DFT results

monoclinic HfO2(001) on amorphous SiO2, Hf atom (bonded to 6 O at 1.94 to 2.20 Å; 2.1 Å from the defect's centre; 1.2 Å into the monoclinic HfO2 from the interface) at an O vacancy with added 2 H (charge +4; 1.6 Å into the monoclinic HfO2 from the interface) in a stack by r2SCAN ΔSCF on HSE06 geometries (remark: atoms' shifts narrowly missed their lab check; one small model of the interface; the passivant doesn't stay bonded at the defect; a final state kept from drawing electrons into an empty level; the frozen core made Hf's shifts 21% too large in test molecules) -> Hf 4f binding energy shift with respect to the same atom without the defect 1.61 eV
a-HfO₂/a-Al₂O₃ stack, Hf atom (bonded to 7 O at 2.03 to 2.40 Å; 0.6 Å into the amorphous HfO2 from the interface) in a stack by PBEsol ΔSCF on HSE06 geometries (remark: atoms' shifts narrowly missed their lab check; one small model of the interface; the frozen core made Hf's shifts 21% too large in test molecules) -> Hf 4f core-level shift with respect to the mean binding energy in the a-HfO₂ interior 0.14 eV, initial-state (IS) term of the Hf 4f core-level shift (CLS) with the mean line inside the amorphous HfO₂ taken as zero 0.06 eV, core-hole screening contribution to the Hf 4f shift with respect to the average line in the interior of the amorphous HfO₂ 0.08 eV
monoclinic hafnia, Al_Hf-Hᵢ associate, charge -2, atom: Hf with 7 O at 2.07 to 2.32 Å and 1 H at 2.12 Å, 2.1 Å from the defect by PBEsol ΔSCF on r2SCAN geometries (remark: such values missed their lab check, which had only other elements; the frozen core may make Hf's shifts 10 to 20% too large) -> Hf 4f XPS chemical shift relative to the defect-free host -0.67 eV
a-HfO₂/a-In₂O₃ stack, Hf atom (bonded to 5 O at 1.97 to 2.46 Å and 1 N at 2.05 Å; bonded to the added N; 0.9 Å into the amorphous HfO2 from the interface) at an O vacancy with added NH (charge +4; 1.3 Å into the amorphous In2O3 from the interface) in a stack by HSE06 ΔSCF (remark: atoms' shifts narrowly missed their lab check; one small model of the interface; includes a wider rearrangement of the stack; atoms move off their sites; the passivant doesn't stay bonded at the defect; the frozen core made Hf's shifts 21% too large in test molecules) -> ΔBE(Hf 4f) vs. the interior mean of defect-free amorphous HfO₂ 0.39 eV